First-principles data

compound	system	functional	remark	shortest Al-Ni distance from the antisite atom [Å]	shortest Al-Al distance from the antisite atom [Å]	Bader charge of the Al antisite atom [e]	Voronoi volume of the Al antisite atom [Å³]
Al on the Ni site at the coincidence interface between NiAl(110) and O-terminated α-quartz SiO2(0001)	most favourable site, a single antisite atom per 1.74 nm², 15:8 in-plane cell ratio, misoriented by 30°, SiO2 strained 2.9%/0.8%	DFT (r2SCAN)	an idealized interface, with no sites tried inside the SiO2; the partner has distorted	2.41	2.67	1.56	16.1